compound	symmetry	case	theory	remark	result
Cl_O in amorphous In-Ga-Zn-O (In:Ga:Zn = 1:2:1)	-	site: O, original neighbors: Zn 1.93 Å, Zn 1.94 Å, Zn 2.01 Å, Ga 2.02 Å, Fermi level: CBM, reference states: ½Cl2 and ½O2	HSE06 (relaxed in HSE06)	a learned potential made the glass; not checked against measurements; one site in one model	E_form, charge state +1 0.88 eV; E_form, charge state -1 3.11 eV
elementary step CH2NH* → CH2N* + H* at the N/Ti-terminated (100) surface of TiN	-	-	rev-vdW-DF2	not checked against measurements	reaction energy at infinite separation of the adsorbed species 0.72 eV
P42/nmc tetragonal ZrO2, Nd on 12.5% of cation sites, compensating O vacancies on 3.12% of O sites	-	stress-free, Zr28Nd4O62 SQS supercell, one configuration	r2SCAN+rVV10	not checked against measurements	ε∞ (mean) 5.00
gaseous SnMeI2	-	name: diiodo(methyl)tin	CCSD(T)//ωB97X-D3(BJ)	not checked against measurements	vertical ionization energy 7.88 eV; adiabatic ionization energy (AIE) 7.23 eV; EA_ad 3.26 eV
gas-phase dissociative electron attachment e⁻ + WOCl4(PMe3) → WCl4(PMe3)⁻ + O	-	-	PBE0-D3(BJ)//ωB97X-D3(BJ)	not checked against measurements	minimum energy thermochemically required for the reaction at 0 K 3.36 eV
clean (010) facet of β-Ga2O3	-	ligand transfer O* + SF4 → O-SF3* + F*, which hands F to a top Ga atom (originally bonded to 3 O), surface unit cell of 1.37 nm²	r2SCAN+rVV10	the surface is metastable, as it has a lower form	zero-point energy correction to the reaction energy, from separated reactants to product 0.03 eV
amorphous In-Zn-O with In:Zn = 1:2	-	O atom (bonded to 4 Zn; 3.25 Å from the defect) at an O vacancy (charge 0; the missing O was bonded to 1 In and 3 Zn; nearest metals In at 1.9 Å, Zn at 2.0 Å, Zn at 2.5 Å, Zn at 2.6 Å and Zn at 3.3 Å)	LAK on r2SCAN geometries	such values missed their lab check; a learned potential made the glass; the structure isn't a minimum in HSE06; includes a lasting rearrangement of the glass; the sign means little, as η is near 1	¹⁷O C_Q -2.38 MHz
hydrogen interstitial (H_i) in amorphous In-Ga oxide with In:Ga = 1:1	-	Q = +1, μ3-hydroxo, r(In–O) = 2.16, 2.35 Å, r(Ga–O) = 2.16 Å, shortest r(H···O′) = 2.12 Å	r2SCAN meta-GGA	a learned potential made the glass; this method's wavenumbers just missed their lab check	harmonic O–H stretch wavenumber 3506 cm^-1; d_O-H 0.979 Å; q_Bader(H) 0.61 e
the reaction Mo(NH)Cl2* + H* → Mo(NH)Cl* + HCl* on Mo/N-terminated β-Mo2N(001)	-	-	rev-vdW-DF2	this method missed its lab check; the saddle is only one stage's, and another may be higher; DFT didn't follow the whole path	activation barrier with respect to the separately adsorbed reactants 2.42 eV
Ru(0001) (clean surface)	-	reaction HfCp(NMe2)3 → Hf(C5H5)(NMe2)2* + NMe2* (HfCp(NMe2)3 = (cyclopentadienyl)tris(dimethylamido)hafnium) at a full inhibitor layer of pivalic acid (bound by tBuCOOH → C5H9O2* + ½ H2; 3.8 per nm²), less one molecule per cell,, 1.57 nm² supercell, gas pressure 10 Pa	transition-state theory on optB88-vdW//r2SCAN+rVV10	not checked against measurements; the inhibitors move aside, over an unknown barrier; with estimated vibrations	log10(k/s⁻¹) from the adsorbed state at 250 °C -9.5
zinc-blende boron phosphide	F-43m, No. 216	point defect Al_i, growth conditions chosen to minimise the dopant's formation energy, Al chemical potential -0.79 eV referenced to the element	r2SCAN with HSE06 band edges	a lower state may be missing; an unsure finite-size correction; not checked against measurements	formation energy E_f of the defect with charge +3 for a Fermi level at the top of the valence band 4.99 eV; formation energy E_f of the defect with charge +2 for a Fermi level at the top of the valence band 5.75 eV; midgap formation energy 7.71 eV
bare Mo(110) vs. methylated a-SiO2 as a SiOCH model (2.8 nm⁻² Si-CH3, 1.4 nm⁻² OH)	-	initial uptake of bis(ethylcyclopentadienyl)ruthenium after the inhibitor acetylacetone (enol) (100 Pa; a full layer wherever it stays), precursor partial pressure 10 Pa	transition-state theory on optB88-vdW//r2SCAN+rVV10 (no better than guessing on published processes)	r2SCAN+rVV10 missed its lab check on sticking probabilities; first steps on ideal surfaces, not a film's selectivity; one patch of a glass that a learned potential made; the limits are for a further step that takes 1 s or no time; the slab may have a lower form; this approach missed its lab check on selectivity; uptake on Mo(110) may be too high; uptake on SiOCH may be too high	lower estimate of log10 of the relative uptake rate, Mo(110) vs. SiOCH, at T = 150 °C -10.9; upper limit of log10(R_Mo(110)/R_SiOCH) for uptake at 150 °C -7.2
polar orthorhombic (Pca21) ZrO2 with Ni on 6.25% of the cation sites and compensating vacancies on 3.12% of the O sites	-	stress-free, one quasi-random Zr30Ni2O62 cell	GGA-PBEsol	-	orientationally averaged static dielectric constant, clamped cell 27.2; static dielectric constant along the long a axis at fixed strain 22.1; b-axis static k value at fixed strain 27.5; κ along the polar axis c (static, fixed strain) 31.9
single Re atom on free-standing monolayer 1H-TaS2 with a single Ta vacancy	-	-	r2SCAN+rVV10 on rev-vdW-DF2 geometries	this method missed its lab check; noisy, as this method makes the sheet falsely magnetic	energy at the most stable site relative to an adatom on the pristine sheet -7.28 eV
the gas-phase dissociative electron attachment e⁻ + TaF5(thf) → TaF4(thf)⁻ (as loosely held pieces) + F	-	thf: tetrahydrofuran	ωB97M-V//ωB97X-D3(BJ)	not checked against measurements	minimum energy thermochemically required for the reaction at 0 K 5.02 eV
F adatom on Pd(111)	-	-	GGA-PBEsol	not checked against measurements	energy of adsorption from the free atom (negative for stable adsorption) -3.548 eV